DFT (r2SCAN) gives the Ru_Si defect in orthorhombic SiSe2 (1/12 substitution) a total spin magnetic moment of the cell of 2 Bohr magnetons and a maximum local spin moment of 1.148 Bohr magnetons.
DFT (PBEsol) predicts that LaAu2ZnAl2 (space group P-3m1) has a lowest ω_opt(Γ) (< 0 if imaginary) of 47.31 1/cm.
HSE12s gives a thin (110)-oriented layer of Mn2CoZn (about 8 Å thick, with germanium in place of the outermost zinc) a net magnetic moment μ of 2.50 μB/atom.
SevenNet-l3i5 (machine-learned potential) predicts that BaMg5Pt2 (space group Immm) has a V/N of 24.2 Å³/atom.
rVV10 gives the neutral V_Au defect (site 1 of 2) in AuI (space group C2/m) (32-atom simulation cell, I-rich chemical potentials) a formation energy E_f of -0.41 eV.
hybrid DFT (HSE06) predicts that the neutral Sc_Y defect in YScTe (space group P4/nmm) (relative to the pure elements, supercell of 24 atoms) (remark: doubtful: it includes the strain energy of another functional's geometry) has a formation energy E_f of 0.60 eV.
hybrid DFT (HSE06) predicts that the (110) facet of Mn2ZnGa (space group Fm-3m) (film thickness 4.1 Å) has a density of states N(E) averaged over approximately EF ± 0.2 eV of 0.404 states/eV per atom and a maximum local spin moment of 4.361 Bohr magnetons.
hybrid DFT (HSE06) gives Nb15In (space group Pm-3m) a density of states N(E) averaged over approximately EF ± 0.4 eV of 0.882 states/eV per atom.
r2SCAN+rVV10 predicts that the neutral V_Zn defect in Mg3Zn2Sn (space group P4/mmm) (relative to the pure elements, supercell of 54 atoms) has a formation energy E_f of 0.31 eV.
hybrid DFT (HSE06) predicts that the neutral Zr_Nb defect (site 2 of 2) in ZrNb4CrC6 (space group P2/m) (24 atoms/cell) (remark: not the ground state) has a density of states N(E) averaged over approximately EF ± 0.4 eV of 0.233 states/eV per atom, a DOS spin polarization near EF of 6.42 %, a total spin magnetic moment of the cell of 4.777 Bohr magnetons and a maximum local spin moment of 2.493 Bohr magnetons.
HISS predicts that La2Pd2Bi (space group P4/mbm) has a density of states N(E) averaged over approximately EF ± 0.4 eV of 0.475 states/eV per atom.
hybrid DFT (HSE06) gives the (100) facet of Sc2MnRh3 (space group Cmmm) (film thickness 4.4 Å) a net magnetic moment μ of 0.81 μB/atom.
hybrid DFT (HSE06) predicts that Pd3B (space group P6_322) has a density of states N(E) averaged over approximately EF ± 0.4 eV of 0.255 states/eV per atom.
DFT (PBEsol) predicts that a neutral Na-on-Mo antisite in NaMoCl6 (space group R-3) (32-atom cell, from the pure elements) has a formation energy E_f of 3.87 eV.
HSE12 predicts that Ru4NiGe5 (space group C2/m) has a theoretical E_gap of 0.00 eV.
DFT (PBEsol) predicts that InGa2BP4 (space group Pm) has a bulk modulus of 90 GPa.
hybrid DFT (HSE06) gives Y substituting for Sr in SrLa2Ag (space group P4mm) (1 in 8) a ΔE_sub of 0.15 eV.
DFT (PBEsol) gives the (10-10) facet of Y2Fe3Al (space group P6_3/mmc) (film thickness 4.5 Å) a density of states N(E) averaged over approximately EF ± 0.2 eV of 0.892 states/eV per atom, a DOS spin polarization near EF of -42.16 % and a maximum local spin moment of 2.233 Bohr magnetons.
DFT (r2SCAN) predicts that the (10-10) facet of Fe5Sn (space group P-3m1) (film thickness 10.6 Å) has a density of states N(E) averaged over approximately EF ± 0.2 eV of 0.563 states/eV per atom, a DOS spin polarization near EF of -43.52 % and a maximum local spin moment of 2.911 Bohr magnetons.
MACE-MPA-0 (machine-learned potential) predicts that the Ga_Zn defect in BeZnTe2 (space group I-42d) (1/8 substitution) has a ΔE_sub of 0.46 eV.
DFT (r2SCAN) predicts that a thin (001)-oriented layer of CaNiIn2 (about 8 Å thick, with tin in place of the outermost indium) has an electron work function of 4.25 eV.
DFT (PBEsol) gives Mn3Cu4Ge2 (space group P-62m) a formation energy per atom of 0.03 eV atom⁻¹.
DFT-LDA gives the (10-11) facet of Ir4Ni (space group R-3m) (film thickness 9.3 Å) a density of states N(E) averaged over approximately EF ± 0.2 eV of 1.447 states/eV per atom.
DFT (PBEsol) gives Sr2NiPt3SiGe3 (space group P-4m2) a density of states N(E) averaged over approximately EF ± 0.4 eV of 0.523 states/eV per atom and an enthalpy of mixing ΔH_mix from the P-4m2 end members Sr2NiPt3Si4 and Sr2NiPt3Ge4 of 1.869 meV atom⁻¹.
DFT-LDA predicts that the (100) facet of SrCrNiP2 (space group I-4m2) (film thickness 7.6 Å) (remark: doubtful) has a density of states N(E) averaged over approximately EF ± 0.2 eV of 0.770 states/eV per atom.
hybrid DFT (HSE06) gives the neutral Ge_Al defect in La3AgAl3Ge2 (space group P31m) (27 atoms/cell) a density of states N(E) averaged over approximately EF ± 0.4 eV of 0.325 states/eV per atom.
optB88-vdW gives P substituting for Se (site 2 of 3) in Ba2GeSe4 (space group P21/m) (1 in 16) (remark: doubtful) a theoretical widest DOS gap near the Fermi level EF of 0.896 eV.
hybrid DFT (HSE06) predicts that Pb3TeSeBr2 (space group P-1) has a theoretical E_gap of 1.53 eV.
hybrid DFT (HSE06) predicts that the Y_Nb defect in Nb2C (space group P-3m1) (1/18 substitution) has a density of states N(E) averaged over approximately EF ± 0.4 eV of 0.352 states/eV per atom.
DFT (PBEsol) predicts that the neutral V_Ga defect (4-fold site) in SrPtNiGa2 (space group P4/nmm) (relative to the pure elements, supercell of 30 atoms) has a formation energy E_f of 1.83 eV.
DFT-LDA gives the neutral V_Au defect in PtPd9Au2 (space group P4/mmm) (relative to the pure elements, supercell of 24 atoms) (remark: doubtful: it includes the strain energy of another functional's geometry) a formation energy E_f of 2.22 eV.
HSE12 gives the (100) facet of In2STe2 (space group Imm2) (film thickness 6.5 Å) a theoretical E_gap of 2.58 eV.